Computed values

AlBN₂ [Cm, #8], (100) biaxial strain, ε = -0.8% | PBEsol | lowest q = 0 optical phonon frequency ν_opt (minus sign if imaginary) 236.0 cm^-1 | average ε∞ 4.957
ScSbSe2Te [R3m] | PBE+D3(BJ) | lowest q = 0 optical phonon frequency ν_opt (minus sign if imaginary) 61.36 cm^-1 | average ε∞ 16.87
MgAu₂GeS₄ [I4̄2m, #121] | MACE-MPA-0 (machine-learned potential) | lowest q = 0 optical phonon frequency ν_opt (minus sign if imaginary) -29.90 cm^-1
AlLuSc₂O₆ [R3, #146] | MACE-MPA-0 (machine-learned potential) | lowest q = 0 optical phonon frequency ν_opt (minus sign if imaginary) 158.3 cm^-1
GaInAsBi [R3m, #160], at the lattice parameters of GaInAsSb | PET-MAD-S 1.6 (machine-learned potential) | lowest q = 0 optical phonon frequency ν_opt (minus sign if imaginary) 40.72 cm^-1
tetragonal HfO₂, -2% axial strain in the [001] direction | PBEsol | lowest q = 0 optical phonon frequency ν_opt (minus sign if imaginary) 107.6 cm^-1
ordered Sn₀.₂₅Si₀.₇₅ [Fmm2, #42], under +5.4% shear between [100] and [001] | LDA | lowest q = 0 optical phonon frequency ν_opt (minus sign if imaginary) 98.07 cm^-1
wurtzite InSb, (0001) biaxial strain, ε = -2% | PBEsol | lowest q = 0 optical phonon frequency ν_opt (minus sign if imaginary) 26.84 cm^-1
ScTaO4 [P-4m2] | MACE-MPA-0 (machine-learned potential) | lowest q = 0 optical phonon frequency ν_opt (minus sign if imaginary) -121.4 cm^-1
ordered GeSe₀.₇₅Te₀.₂₅ [P4mm, #99] | rev-vdW-DF2 | lowest q = 0 optical phonon frequency ν_opt (minus sign if imaginary) -62.50 cm^-1
K6NBr3 [Fm-3m] | PBEsol+D3 | lowest q = 0 optical phonon frequency ν_opt (minus sign if imaginary) -61.53 cm^-1
W₂Ni [Fm3̄m, #225] | EAM (force field) | lowest q = 0 optical phonon frequency ν_opt (minus sign if imaginary) 150.5 cm^-1
ordered Cd₀.₅Hg₀.₅S₀.₅Se₀.₅ [P3m1, #156] | PET-OMat-S (machine-learned potential) | lowest q = 0 optical phonon frequency ν_opt (minus sign if imaginary) 31.85 cm^-1
CuSbF₂Br₂ [P4mm, #99] | LDA (remark: doubtful) | lowest q = 0 optical phonon frequency ν_opt (minus sign if imaginary) 27.66 cm^-1
SeTiO₄ [Cmmm, #65] | PET-MAD-S 1.6 (machine-learned potential) | lowest q = 0 optical phonon frequency ν_opt (minus sign if imaginary) -418.1 cm^-1
ordered Sc₀.₅In₀.₅N [R3̄m, #166], (0001) biaxial strain, ε = -1% | MACE-MPA-0 (machine-learned potential) | lowest q = 0 optical phonon frequency ν_opt (minus sign if imaginary) 101.8 cm^-1
BiSbSe2Te, sheet | PBEsol | lowest q = 0 optical phonon frequency ν_opt (minus sign if imaginary) 46.80 cm^-1
TiMgO₃ [R3m, #160] | PBEsol+U | lowest q = 0 optical phonon frequency ν_opt (minus sign if imaginary) -96.97 cm^-1
HfSSe [P3̄m1, #164], at a pressure of 2 GPa | rev-vdW-DF2 | lowest q = 0 optical phonon frequency ν_opt (minus sign if imaginary) 22.46 cm^-1
wurtzite MgS [P63mc] | PBEsol | lowest q = 0 optical phonon frequency ν_opt (minus sign if imaginary) 85.30 cm^-1 | average ε∞ 4.113 | long-wavelength refractive index n∞ averaged over polarisation directions 2.028 | Δn (ne − no) 0.029; vs experimental value: MgS (Fm-3m): refractive index = 2.268 (at 589 nm, 298 K); MgS (rock-salt, Fm-3m): electronic permittivity = 5.11
ScAgO3 [Pm-3m] | MACE-MPA-0 (machine-learned potential) | lowest q = 0 optical phonon frequency ν_opt (minus sign if imaginary) -317.6 cm^-1
C15 V₂Ta, (001) biaxial strain, ε = +1.2% | PBE | lowest q = 0 optical phonon frequency ν_opt (minus sign if imaginary) 145.4 cm^-1
2H-WSe₂ [P6₃/mmc, #194] | GFN1-xTB (tight binding) | lowest q = 0 optical phonon frequency ν_opt (minus sign if imaginary) 23.64 cm^-1
tetragonal TiBaO₃ [P4mm, #99], under uniaxial strain of +2% in the [100] direction, other dimensions fixed | r2SCAN | lowest q = 0 optical phonon frequency ν_opt (minus sign if imaginary) -227.3 cm^-1